[optB88-vdW] LaNi2P2 in I4/mmm, 7.5 GPa: mean density of states in a window of roughly ±0.2 eV centred on E_F = 0.361 states/eV per atom
[HSE06] AlNi2Cu3 in P6/mmm: average volume per atom = 13 Å^3/atom
[r2SCAN] Nb2Se5 in C2/m (remark: doubtful: it relaxed to a cell whose proportions differ from the given one's by over 8%; without LO-TO splitting): maximum zone-center phonon frequency (no LO-TO splitting) = 393 1/cm
[HSE06] Ta2BP in P63/mmc (remark: without LO-TO splitting): maximum zone-center phonon frequency (no LO-TO splitting) = 674 1/cm
[r2SCAN] Zr2Ir in I4/mcm, [100]–[001] shear strain: +4.5%: lowest optical phonon frequency at Γ (imaginary shown as negative) = 81.82 1/cm
[r2SCAN] Mg3TaN3 in Cmcm, -2% biaxial strain in the (100) plane: longest N bond length in the first coordination shell = 2.303 Å, strain along the (100) plane normal = 1.930 %
[HSE06] Sn3GeO8 in R-3: mass density = 7.458 g/cc, avg. NN distance r_NN = 1.963 Å, lattice parameter a = 6.981 Å, c = 8.810 Å, avg. distance from Sn to its 6 NNs = 2.078 Å, avg. distance from Ge to its 6 NNs = 1.922 Å
[r2SCAN] InGa3NP2As in Pmm2, -3% biaxial strain in the (001) plane: longest Ga bond length in the first coordination shell = 2.395 Å, strain along the (001) plane normal = 2.933 %
[r2SCAN] V4NiZn in P4/mmm: average volume per atom = 13 Å^3/atom
[HSE06] B2 RuAl, [111] axis strained uniaxially by -3% (remark: without LO-TO splitting): maximum zone-center phonon frequency (no LO-TO splitting) = 365 1/cm
[r2SCAN50] alpha-SrSiO3 in C2/c: calculated minimum direct band gap = 9.705 eV
[PBEsol] La2O2Te in P-3m1 (remark: without LO-TO splitting): maximum zone-center phonon frequency (no LO-TO splitting) = 380 1/cm
[GLLB-SC] scheelite-type HfSiO4 in I41/a, +1.2% biaxial strain in the (110) plane: calculated minimum direct band gap = 8.049 eV
[BEEF-vdW] Zn2STe in R3m: ΔH_f = -0.6 eV per atom
[HSE06] BiAlO3 in Cm: calculated band gap E_g = 3.3 eV
[r2SCAN] TiWSi2O8 in Imm2: calculated band gap E_g = 0.3 eV